Simulation summary

crystal & space group & case & method & remark & result \\
\hline
rhodium silicide (RhSi) & Pnma & point defect $\mathrm{V_{Si}}$ & RPBE & the same calculation in r2SCAN missed its lab check on diffusion in compounds & effective defect formation energy in the stoichiometric compound at 300 °C 1.96 eV \\
amorphous HfO$_{2}$ with 6.7 OH/nm² & - & (benzene)(1,3-cyclohexadiene)ruthenium adsorbed, 1.19 nm² surface unit cell & transition-state theory on rev-vdW-DF2//r2SCAN+rVV10 & not checked against measurements; one patch of a glass that a learned potential made & Arrhenius parameter E$_{a}$ of molecular desorption at 250 °C 0.90 eV; log10[k$_{des}$,mol (s⁻¹)] at 150 °C 6.9; log10[k$_{des}$,mol (s⁻¹)] at 250 °C 9.0; log10[k$_{des}$,mol (s⁻¹)] at 350 °C 10.4; log10[k$_{des}$,mol (s⁻¹)] at 450 °C 11.4 \\
clean AlN(10-10) slab & - & Ga atom (in CH3Ga; bonded to C, and to 2 N and Al of the surface) of reacted GaMe3 (split into CH3Ga (on Al and N) and 2 × CH3 (on Al)), at a coverage of 1.08/nm² & PBEsol ΔSCF on r2SCAN+rVV10 geometries & its lab check passed, but had no case like this; its calibration, in a metal, may not carry over; other products may be lower & Ga 2p3/2 binding energy (referenced to the vacuum level of the adsorbate-free surface, calibrated to one measured line) 1122.82 eV \\
Si$_{2}$N$_{2}$O (amorphous) & - & reaction Si-O + H2O → Si-OH + H-O of one molecule with one Si-O bond, representative scissile bond of 1.64 Å, attacked Si center bearing 1 O and 3 N, departing O 2-fold coordinated by Si with a bond angle of 114° & r2SCAN on r2SCAN+rVV10 geometries & barely checked against measurements; a learned potential made the glass; other bonds change too; probably about 0.2 eV too low, to judge by coupled cluster on molecules; includes the molecule's move from another atom, where it may react more easily; the attacked bond doesn't fully break & activation energy E$_{a}$ from the lowest-energy pre-reaction state at the bond 2.13 eV \\
gas-phase dissociative electron attachment e⁻ + GeF4(SMe2) → GeF3(SMe2)⁻ (as loosely held pieces) + F & - & - & ωB97M-V//ωB97X-D3(BJ) & not checked against measurements & thermochemical reaction threshold ΔE(0 K) 1.45 eV \\
MoOCl3 & P21/c & - & optB88-vdW//rev-vdW-DF2 & has imaginary modes; open d shells are described poorly without a U; on a k-mesh that can miss the band edges & calculated bandgap 0.8 eV \\
bare (0001) face of ruthenium & - & triethylaluminium adsorbed on a full inhibitor layer of (dimethylamino)trimethylsilane (bound by SiMe3(NMe2) → SiC5H14N* + ½ H2; 1.9 per nm²), 1.57 nm² surface unit cell, gas-phase pressure of 10 Pa & transition-state theory on r2SCAN+rVV10 & not checked against measurements; the inhibitors move aside, over an unknown barrier; with estimated vibrations & log10(θ) at adsorption-desorption equilibrium for the intact molecule, 250 °C, reactions ignored -6.6 \\
dissociative attachment of a free electron to Ru(O)H$_{2}$ (gas phase, products RuH$_{2}$⁻ and O) & - & - & ωB97M-V//ωB97X-D3(BJ) & not checked against measurements & thermochemical reaction threshold ΔE(0 K) 3.77 eV \\
copper tin telluride (Cu$_{5}$Sn$_{2}$Te$_{7}$) & C2 & relaxed using the r2SCAN functional, b the shortest axis and a the longest & r2SCAN + spin-orbit coupling + Boltzmann transport with a constant mean free path & the same calculation in r2SCAN missed its lab check; without dispersion, so weakly bound layers or chains may lie too far apart & effective carrier density derived from the magnitude of the averaged Hall coefficient at 295 K 0.308 ×10²² cm⁻³; Hall mobility at 295 K divided by the mean free path in nm 4.04 cm² V⁻¹ s⁻¹ \\
the gas-phase dissociation C2F3Br⁺ → CFBrCF + F⁺ & - & parent molecule: bromotrifluoroethylene & ωB97M-V//ωB97X-D3(BJ) & not checked against measurements & energy change on dissociation at 0 K 13.50 eV \\
stack of MoSe2, WSe2 and WSe2 (bottom to top) in AbA BcB AbA stacking & - & bottom-up stacking notation, uppercase anions, strained into a commensurate 1×1 cell & rev-vdW-DF2 & not checked against measurements & cell parameter a 3.297 Å; per-interface interlayer cohesive energy 22.39 meV Å⁻²; electrostatic potential jump from the vacuum below to the vacuum above 40.4 mV; out-of-plane 2D polarization (positive upward) 0.358 pC/m \\
bixbyite indium oxide & Ia-3 & point defect $\mathrm{Cr_{In}}$, most stable configuration of each charge state & r²SCAN & its two charges lie on unlike sites or axes; not checked against measurements & charge-state transition level (0/+1) referenced to the VBM 0.91 eV; linear pressure coefficient of ε(+1/0) − E$_{VBM}$ 9 meV/GPa; pressure derivative of the (+1/0) level depth below the conduction-band minimum 25 meV/GPa \\
BCl$_{3}$(ads) → BCl$_{2}$(ads) + Cl(ads) on the W(110) surface & - & - & harmonic transition-state theory on r2SCAN+rVV10//rev-vdW-DF2 & the same calculation in rev-vdW-DF2 missed its lab check on barriers & log10 of the rate constant of the forward reaction in s⁻¹ at 200 °C 12.0; log10 of the rate constant of the forward reaction in s⁻¹ at 300 °C 12.2; log10 of the rate constant of the forward reaction in s⁻¹ at 400 °C 12.3; log10(k$_{rev}$/s⁻¹) at 300 °C, per site at unit coverages 2.8; log10 of the reaction probability per gas-surface collision at 300 °C 0.0 \\
silicon (Si) & P6$_{3}$/mmc & Sb_Si at the (0001) I3 (T2) stacking fault, charge state +1, relative to its bulk site & r2SCAN (VASP) & not checked against measurements & site energy at 1.2 Å from the fault center (hexagonal stacking) -0.007 eV; segregation energy in a cubic-stacked layer 2.0 Å from the fault centre 0.041 eV; segregation energy in a cubic-stacked layer 4.3 Å from the fault centre 0.041 eV; site energy at 5.1 Å from the fault center (hexagonal stacking) -0.002 eV; site energy at 13.8 Å from the fault center (hexagonal stacking) -0.001 eV \\
MoF$_{2}$(ads) → MoF(ads) + F(ads) on the Mo(321) surface & - & - & r2SCAN+rVV10//rev-vdW-DF2 & this method puts whole depositions too far uphill & reaction energy relative to isolated adsorbed species, without coadsorbate interactions -0.66 eV \\
bare In0.5Ga0.5As(110) & - & recoil ejection of As from the surface, kick along the outward normal to the As atom, which has 2 As-In and 1 As-Ga bonds to the surface and is outermost, 1.46 nm² cell at 0 K & r2SCAN molecular dynamics & not checked against measurements; from the kinematics of one elastic head-on hit from behind, so not a sputtering threshold & minimum He ion energy needed to transfer the threshold recoil energy 35.7 eV; minimum Ne ion energy needed to transfer the threshold recoil energy 10.3 eV; minimum Ar ion energy needed to transfer the threshold recoil energy 7.57 eV; minimum Kr ion energy needed to transfer the threshold recoil energy 6.89 eV; minimum Xe ion energy needed to transfer the threshold recoil energy 7.42 eV; electron beam energy at the knock-on threshold 197 keV \\